Computed values

- Al(C2H5)3 adsorbed on Al/Ir-terminated IrAl(110) precovered with 2.9 PF3 per nm², 1.02 nm² cell: r2SCAN+rVV10//rev-vdW-DF2 (remark: the same calculation in rev-vdW-DF2 missed its lab check on clean surfaces; a bond is so stretched that an adsorbate may be little more than its pieces; an adsorbed state may be short-lived; it may split as it lands) adsorption energy (negative if bound) -1.70 eV, change in adsorption energy from the clean surface (positive if weaker) 0.63 eV
- RuOF4 adsorbed on Ru(0001) precovered with 7.9 NH per nm², 1.02 nm² cell: r2SCAN+rVV10//rev-vdW-DF2 (remark: the same calculation in rev-vdW-DF2 missed its lab check on clean surfaces; the layer rearranges into a higher form than its reference, and a lower one may exist) adsorption energy (negative if bound) -5.22 eV, change in adsorption energy from the clean surface (positive if weaker) 0.19 eV
- N2H4 bound to hydroxylated monoclinic HfO2(001), areal density of bridging OH 7.6/nm², molecular adsorption, coverage 0.95 nm⁻²: r2SCAN+rVV10 in VASP (remark: not checked against measurements) adsorption energy (negative if bound) -1.51 eV
- TaCl5 adsorbed on Al-terminated Al3Ta(110) precovered with 3.6 CH3CH(CH2)CH3 per nm², 1.4 nm² cell: rev-vdW-DF2 (remark: this method missed its lab check on clean surfaces; the layer rearranges into a higher form than its reference, and a lower one may exist) adsorption energy (negative if bound) -0.45 eV, change in adsorption energy from the clean surface (positive if weaker) 1.85 eV
- EtOH adsorbed on bare InAs(110), coverage 0.64 per nm², intact: rev-vdW-DF2//r2SCAN+rVV10 (remark: the same calculation in r2SCAN+rVV10 missed its lab check) adsorption energy (negative if bound) -0.82 eV
- Ir(111) precovered with 15.5 Zn/nm² and bearing adsorbed Ir(C2H4)2(acac), 1.61 nm² cell, acac: acetylacetonate: r2SCAN+rVV10//rev-vdW-DF2 (remark: the same calculation in rev-vdW-DF2 missed its lab check on clean surfaces) adsorption energy (negative if bound) -1.04 eV
- WCl5 adsorbed on Si(110), with one H on each top Si atom, coverage 0.80 per nm², intact: ωB97M-V//r2SCAN+rVV10 (remark: not checked against measurements) adsorption energy (negative if bound) -0.50 eV
- dicobalt hexacarbonyl tert-butylacetylene adsorbed on bare β-Ga2O3(010), molecular adsorption, coverage 0.73 nm⁻²: rev-vdW-DF2//r2SCAN+rVV10 (remark: not checked against measurements; the surface is metastable, as it has a lower form) adsorption energy (negative if bound) -1.62 eV
- Al(CH3CH(CH2)CH3)3 adsorbed on Al-terminated θ-CuAl2(001) precovered with 1.6 hfac per nm², 1.83 nm² cell, hfac: hexafluoroacetylacetonate: rev-vdW-DF2 (remark: this method missed its lab check on clean surfaces; the surface itself rearranges; it may split as it lands) adsorption energy (negative if bound) -0.85 eV
- CH3CH(CH3)OH on PF3-precovered Mo(110) (3.6 PF3/nm²), 1.12 nm² of surface per periodic cell: r2SCAN+rVV10//rev-vdW-DF2 (remark: the same calculation in rev-vdW-DF2 missed its lab check on clean surfaces) adsorption energy (negative if bound) -1.47 eV, change in adsorption energy from the clean surface (positive if weaker) -0.27 eV
- Ti(NMe2)4 adsorbed on bare Si0.5Ge0.5(100), with buckled dimers (p(2×2)), molecular adsorption, coverage 0.82 nm⁻²: RPBE-D3//r2SCAN+rVV10 (remark: the same calculation in r2SCAN+rVV10 missed its lab check; partly dissociated, with a bond stretched by over 18%; one random arrangement of the alloy) adsorption energy (negative if bound) -2.47 eV
- GaMe3 adsorbed on hydroxylated α-Al2O3(1-102), with 4.1 terminal OH and 4.1 bridging OH per nm², molecular adsorption, coverage 0.82 nm⁻²: HSE06-D3//r2SCAN+rVV10 (remark: not checked against measurements) adsorption energy (negative if bound) -1.38 eV
- adsorbed HCN on Al-terminated NiAl(100): r2SCAN+rVV10//rev-vdW-DF2 (remark: the same calculation in rev-vdW-DF2 missed its lab check) adsorption energy (negative if bound) -2.57 eV, formation energy (against CH4(g), NH3(g) and H2(g)) 1.02 eV
- RhF6 adsorbed on Rh(111) with an Zn precoverage of 15.9 nm⁻², 1.01 nm² of surface per periodic cell: r2SCAN+rVV10//rev-vdW-DF2 (remark: the same calculation in rev-vdW-DF2 missed its lab check on clean surfaces; it may split as it lands; the slab's lower magnetic state isn't used) adsorption energy (negative if bound) -6.19 eV
- SiMe3Cl adsorbed on bare anatase TiO2(001), molecular adsorption, coverage 0.78 nm⁻²: r2SCAN+rVV10 (remark: not checked against measurements; the real surface's reconstruction is left out; the surface is metastable, as it has a lower form; at best metastable, as a reacted form is lower in r2SCAN+rVV10) adsorption energy (negative if bound) -0.75 eV
- hexafluorobutadiene adsorbed on Ge(100)-(2×1), with one Cl on each dimer atom, molecular adsorption, coverage 0.78 nm⁻²: HSE06-D3//r2SCAN+rVV10 (remark: not checked against measurements) adsorption energy (negative if bound) -0.27 eV
- adsorbed SiH3CH3 on NiSi(111) (mixed Ni/Si termination, Cl precoverage 6.9 nm⁻²), 1.16 nm² of surface per periodic cell: RPBE//rev-vdW-DF2 (remark: the same calculation in rev-vdW-DF2 missed its lab check on clean surfaces) adsorption energy (negative if bound) 0.53 eV
- Cl_ad on the Si-terminated Mo3Si(110) slab already carrying 8.9 O adatoms per nm², 1.35 nm² of surface per periodic cell: optB88-vdW//rev-vdW-DF2 (remark: the same calculation in rev-vdW-DF2 missed its lab check on clean surfaces; the surface itself rearranges; the layer has a lower arrangement that the search missed) adsorption energy (negative if bound) -3.66 eV
- HCl adsorbed on Si-terminated NiSi2(111) precovered with 10.4 Si per nm², 1.15 nm² cell: RPBE//rev-vdW-DF2 (remark: the same calculation in rev-vdW-DF2 missed its lab check on clean surfaces) adsorption energy (negative if bound) -0.05 eV, change in adsorption energy from the clean surface (positive if weaker) -0.07 eV
- ZnEt2 adsorbed on InP(100)-(2×2), ending in P dimers with one H each, molecular adsorption, coverage 0.72 nm⁻²: r2SCAN+rVV10 (remark: not checked against measurements) adsorption energy (negative if bound) -0.83 eV
- SiH4 adsorbed on Si-terminated CoSi2(111) precovered with 3.4 acac per nm², 1.49 nm² cell, acac: acetylacetonate: r2SCAN+rVV10//rev-vdW-DF2 (remark: the same calculation in rev-vdW-DF2 missed its lab check on clean surfaces; the surface itself rearranges; the layer rearranges into a lower form than its reference; the layer has a lower arrangement that the search missed) adsorption energy (negative if bound) -0.18 eV
- H2Se on clean monoclinic ZrO2(-111), molecular adsorption, coverage 0.75 nm⁻²: RPBE-D3//r2SCAN+rVV10 (remark: not checked against measurements; at best metastable, as a reacted form is lower in r2SCAN+rVV10) adsorption energy (negative if bound) -0.51 eV
- AlMe2(OiPr) adsorbed on GaN(0001), with NH2 on three in four of the top Ga atoms and NH3 on the rest, coverage 0.95 per nm², intact: r2SCAN+rVV10 (remark: not checked against measurements; the slab has an unscreened polarization field; counts from the monomer, though the vapour can be largely dimers) adsorption energy (negative if bound) -1.54 eV
- CH3 adsorbed on Al/Sc-terminated Al3Sc(111) precovered with 5.2 I per nm², 1.16 nm² cell: r2SCAN+rVV10//rev-vdW-DF2 (remark: the same calculation in rev-vdW-DF2 missed its lab check on clean surfaces) adsorption energy (negative if bound) -1.77 eV, change in adsorption energy from the clean surface (positive if weaker) 0.30 eV